First-principles data

1. rhombohedral ordered Cd<sub>0.2</sub>Hg<sub>0.2</sub>Zn<sub>0.6</sub>S in R3m: PBEsol harmonic mean of the directional hole effective masses 0.389 m0, Voigt–Reuss–Hill shear modulus 23.63 GPa, Young's modulus (Voigt–Reuss–Hill average) 63.62 GPa, stiffness matrix element C11 99.15 GPa, stiffness matrix element C12 53.06 GPa
2. K2NaAu3Sb2 in R-3m: PBE (remark: doubtful) harmonic mean of the directional hole effective masses 0.356 m0
3. tetragonal Ag<sub>2</sub>AlF<sub>5</sub> in P4/mmm: PBEsol (remark: doubtful) harmonic mean of the directional hole effective masses 2.268 m0
4. thortveitite-type indium disilicate: PBEsol (remark: doubtful) harmonic mean of the directional hole effective masses 1.994 m0
5. trigonal ordered Hf<sub>0.25</sub>Zr<sub>0.75</sub>PI in P3m1: PBE+D3(BJ) harmonic mean of the directional hole effective masses 1.066 m0, Voigt–Reuss–Hill shear modulus 24.06 GPa, Young's modulus (Voigt–Reuss–Hill average) 57.93 GPa, stiffness matrix element C11 95.44 GPa, stiffness matrix element C12 20.93 GPa, stiffness matrix element C13 7.84 GPa
6. triclinic SiCO<sub>4</sub> in P1: PBE (remark: doubtful) harmonic mean of the directional hole effective masses 4.043 m0
7. rhombohedral InGaSe<sub>3</sub> in R3m: PBE+D4 harmonic mean of the directional hole effective masses 0.688 m0, Voigt–Reuss–Hill shear modulus 18.01 GPa, Young's modulus (Voigt–Reuss–Hill average) 46.63 GPa, stiffness matrix element C11 88.78 GPa, stiffness matrix element C12 31.78 GPa
8. hexagonal TiSiC<sub>2</sub> in P6<sub>3</sub>mc: optB88-vdW (remark: doubtful) harmonic mean of the directional hole effective masses 1.583 m0